Computed values

orthorhombic Pb2GaVO6 (Pmm2)
functional: SevenNet-l3i5 (machine-learned potential)
remark: without LO-TO splitting
top zone-centre optical mode: 876 cm-1

cubic Ta3Ga (Pm-3n)
functional: BLYP
remark: without LO-TO splitting
top zone-centre optical mode: 208 cm-1

rhombohedral Fe3BiO8 (R-3m)
functional: MACE-MPA-0 (machine-learned potential)
remark: doubtful: it relaxed to a cell whose proportions differ from the given one's by over 8%; without LO-TO splitting
top zone-centre optical mode: 498 cm-1

tetragonal Zn2SeS (P-4m2), +1% biaxial strain in the (001) plane
functional: PBE
remark: without LO-TO splitting
top zone-centre optical mode: 294 cm-1